Calculated properties

Crystal & Case & Functional & Remark & Result \\
\hline
amorphous phase of In-Ga-Zn-O with 5:1:6 cation stoichiometry & Zn atom (bonded to 4 O; 3.57 Å from the defect) at an O vacancy holding two H (charge +2; as one H on metal and a hydroxyl; the missing O was bonded to 2 In and 1 Ga; nearest metals Ga at 1.7 Å, In at 2.1 Å, Zn at 3.2 Å, In at 3.3 Å and Zn at 3.4 Å) & LAK on r²SCAN geometries & such values missed their lab check; a learned potential made the glass & electric quadrupole interaction constant C_Q(⁶⁷Zn) -18.4 MHz \\
wurtzite zinc oxide & copper at the zinc position adjacent to the hydrogen interstitial, charge +1, spin 1/2, about Cs symmetry, nucleus: O with 1 Cu at 1.84 Å and 3 Zn at 1.98 to 2.02 Å, 1.84 Å from the atom with the most spin, mean of 2 alike & r²SCAN on HSE06 geometries & - & e²qQ/h for ¹⁷O -1.69 MHz; spin density integrated over the atom's Voronoi cell 0.096 electrons \\
H-terminated Si(100)-(2×1), one H per surface dimer atom & MoCl5 adsorbed on a full inhibitor layer of butylphosphonic acid (bound by BuPO3H2 + H* → PC4H10O3* + H2; 5.1 per nm²), lateral cell area: 1.18 nm² & rev-vdW-DF2//r²SCAN+rVV10 & not checked against measurements & energy change on adsorption of the intact molecule (negative if bound) -0.58 eV \\
low quartz (silica) & boron at the silicon position adjacent to tin at the silicon position, charge 0, spin 1/2, about C1 symmetry, nucleus: O with 2 Si at 1.60 to 1.61 Å, 4.34 Å from the atom with the most spin & HSE06 hybrid DFT & - & smallest-magnitude principal value of the ¹⁷O hyperfine tensor 2.07 MHz; ¹⁷O HFC principal value A$_{ii}$ (second largest in magnitude) 2.21 MHz; ¹⁷O A-tensor eigenvalue of largest magnitude -7.18 MHz; core contribution to the ¹⁷O Fermi contact term 2.43 MHz \\